Crystal, Space group, Case, Theory, Remark, Result
thortveitite-type In2Si2O7, -, "(001) slab, terminated by half a plane of In, with 2 O beneath", r²SCAN, -, occupied surface-state level above the bulk VBM 0.64 eV; isotropic part of the surface stress tensor (positive for tension) -1.0 N/m
Na2Mn(NH2)4, P21/c, "(100) surface, ending in 2 H over half a plane of H, half a plane of N, N, half a plane of H and NaMn", r²SCAN, -, occupied surface-state level above the bulk VBM 0.44 eV; isotropic part of the surface stress tensor (positive for tension) 0.1 N/m
β-BaP2O6, -, "(010) slab, O-terminated, with P and 2 O beneath", r²SCAN, -, occupied surface-state level above the bulk VBM 0.93 eV; isotropic part of the surface stress tensor (positive for tension) 0.5 N/m
eitelite Na2Mg(CO3)2, -, "(01-15) slab, O-terminated, with O and O beneath", r²SCAN, -, occupied surface-state level above the bulk VBM 0.42 eV; isotropic part of the surface stress tensor (positive for tension) 0.5 N/m
C3H5LiO4, P21/c, "(10-2) slab, terminated by half a plane of H, with LiO beneath", r²SCAN+rVV10, -, occupied surface-state level above the bulk VBM 0.52 eV; isotropic part of the surface stress tensor (positive for tension) 0.0 N/m
Na2SnO3, C2/c, "(13-3) slab, O-terminated, with Na2SnO beneath", r²SCAN, -, occupied surface-state level above the bulk VBM 0.39 eV; E_CBM − ESS (lowest unoccupied surface state) 0.19 eV; isotropic part of the surface stress tensor (positive for tension) 1.4 N/m
Al2TiO5, Cmc21, "(110) slab, terminated by 2 O, with O beneath", r²SCAN, -, occupied surface-state level above the bulk VBM 0.16 eV; isotropic part of the surface stress tensor (positive for tension) 2.1 N/m
Ba3Fe2WO9, P63mc, "(10-10) slab, terminated by BaO (out of Ba2FeWO2), with 2 O, BaFeWO (out of Ba2FeWO2) and 4 O beneath", r²SCAN+U, -, occupied surface-state level above the bulk VBM 0.29 eV; isotropic part of the surface stress tensor (positive for tension) 1.0 N/m
BaSrMnWO6, F-43m, "(110) slab, terminated by 2 O, with BaSrMnWO2 beneath", r²SCAN+U, -, occupied surface-state level above the bulk VBM 0.35 eV; isotropic part of the surface stress tensor (positive for tension) 0.9 N/m
C2H6CdO6, P21/c, "(010) slab, HO-terminated, with O beneath", r²SCAN+rVV10, -, occupied surface-state level above the bulk VBM 0.45 eV; isotropic part of the surface stress tensor (positive for tension) 0.5 N/m
Bi2MgO6, P42/mnm, "(110) surface, ending in 3 O over Bi4Mg2O6", r²SCAN, -, occupied surface-state level above the bulk VBM 0.31 eV; isotropic part of the surface stress tensor (positive for tension) 0.4 N/m
Mg2NiO3, Immm, "(101) slab, MgO-terminated, with NiO beneath", r²SCAN+U, -, occupied surface-state level above the bulk VBM 0.23 eV; E_CBM − ESS (lowest unoccupied surface state) 0.94 eV; isotropic part of the surface stress tensor (positive for tension) 1.7 N/m
KSmF4, Pnma, "(101) surface, ending in F over half a plane of F, K, half a plane of F and Sm", r²SCAN, 4f levels left out, occupied surface-state level above the bulk VBM 0.26 eV; E_CBM − ESS (lowest unoccupied surface state) 1.20 eV; isotropic part of the surface stress tensor (positive for tension) 0.9 N/m
BiMg2VO6, Cmcm, "(010) slab, terminated by 2 O, with V beneath", r²SCAN, -, occupied surface-state level above the bulk VBM 1.03 eV; isotropic part of the surface stress tensor (positive for tension) -0.2 N/m
ordered K0.75Li0.25Si, Pnma, "(101) slab, terminated by 2 K, with K beneath", r²SCAN, -, occupied surface-state level above the bulk VBM 0.15 eV; E_CBM − ESS (lowest unoccupied surface state) 0.59 eV; isotropic part of the surface stress tensor (positive for tension) 0.3 N/m
Ba3Si2B6O16, P-1, "(011) slab, O-terminated, with BO2 beneath", r²SCAN, -, occupied surface-state level above the bulk VBM 0.33 eV; E_CBM − ESS (lowest unoccupied surface state) 0.27 eV; isotropic part of the surface stress tensor (positive for tension) 0.5 N/m
double perovskite Ca2InOsO6, -, "(010) slab, O-terminated, with O beneath", r²SCAN, -, occupied surface-state level above the bulk VBM 0.17 eV; E_CBM − ESS (lowest unoccupied surface state) 0.30 eV; isotropic part of the surface stress tensor (positive for tension) -0.1 N/m
NiRhF6, R-3, "(01-12) surface, ending in half a plane of F over 2 F and NiRh", r²SCAN, -, occupied surface-state level above the bulk VBM 0.12 eV; isotropic part of the surface stress tensor (positive for tension) 0.4 N/m
SrAgSF, P4/nmm, "(001) slab, terminated by half a plane of Ag, with S beneath", r²SCAN, -, occupied surface-state level above the bulk VBM 0.40 eV; isotropic part of the surface stress tensor (positive for tension) -0.7 N/m
C6H12Ga4O18P6, P-1, "(010) slab, Ga-terminated, with O beneath", r²SCAN+rVV10, -, occupied surface-state level above the bulk VBM 0.62 eV; E_CBM − ESS (lowest unoccupied surface state) 0.56 eV; isotropic part of the surface stress tensor (positive for tension) 0.2 N/m
Y2Si2O7, P21/m, "(001) slab, terminated by half a plane of Y, with O and 2 O beneath", r²SCAN, -, occupied surface-state level above the bulk VBM 0.28 eV; E_CBM − ESS (lowest unoccupied surface state) 1.07 eV; isotropic part of the surface stress tensor (positive for tension) -0.4 N/m
RbCuO2, Cmcm, "(100) slab, RbCuO2-terminated, with RbCuO2 beneath", r²SCAN, -, occupied surface-state level above the bulk VBM 0.52 eV; isotropic part of the surface stress tensor (positive for tension) -0.1 N/m
SrPO3F, P21/c, "(010) surface, ending in O over O", r²SCAN, -, occupied surface-state level above the bulk VBM 0.52 eV; isotropic part of the surface stress tensor (positive for tension) 0.7 N/m
PrPS4, I41/acd, "(101) slab, terminated by 3 S, with 2 S beneath", r²SCAN, 4f levels left out, occupied surface-state level above the bulk VBM 0.10 eV; isotropic part of the surface stress tensor (positive for tension) -0.1 N/m